| compound | symmetry | case | theory | remark | result |
|---|---|---|---|---|---|
| 2H-elemental silver | - | under biaxial strain of -3% in the (0001) plane | SCC-DFTB (tight binding) | without LO-TO splitting | highest phonon wavenumber at q = 0 (without LO–TO splitting) 112 cm^-1 |
| Ga2Co | P4/mmm | cell parameters taken from AgGa2 | DFT-PBE | - | average nearest-neighbor distance ⟨d_NN⟩ 2.618 angstrom; avg. NN distance at the Co site (12 neighbors) 2.752 angstrom |
| BiSb (bismuth antimonide) | R3m | - | PET-OMAD-S (machine-learned potential) | without LO-TO splitting | highest phonon wavenumber at q = 0 (without LO–TO splitting) 117 cm^-1 |
| Al2Ga2Sb3As | R3m | - | MACE-MPA-0 (machine-learned potential) | - | G_H 25.90 GPa; Hill-averaged Young's modulus 66.63 GPa; C11 91.47 GPa; C12 34.45 GPa; C13 28.94 GPa; C33 100.5 GPa |
| Re7W | P2/m | cell parameters taken from WMo7 | DFT-PBEsol | - | average nearest-neighbor distance ⟨d_NN⟩ 2.645 angstrom; avg. NN distance at the Re site (8 neighbors) 2.725 angstrom |
| TiZrS3Se | P3m1 | - | r2SCAN+rVV10 | doubtful: the gap is so narrow that the bands may be inverted | hole eff. mass (directional harmonic avg.) 0.174 mₑ |
| SnBi2NiO6 | R3 | - | DFT-PBE | doubtful | hole eff. mass (directional harmonic avg.) 4.118 mₑ |
| V3NbO8 | Cm | - | HSE03 | - | magnetization M 0.3 Bohr magnetons per atom |
| Nb2LiKO6 | R3 | - | DFT-PBEsol | doubtful | hole eff. mass (directional harmonic avg.) 2.425 mₑ |
| Sn2HfS3Se3 | - | nanosheet | DFT-PBEsol | doubtful | ionization energy 6.1 eV |
| Al2GaBAs4 | Cm | +2.4% axial strain in the [100] direction | DFT (LDA) | - | electron band mass 0.21 mₑ |
| cubic Laves phase Zn2Zr | - | under 7.5 GPa | optB88-vdW | without LO-TO splitting | highest phonon wavenumber at q = 0 (without LO–TO splitting) 257 cm^-1 |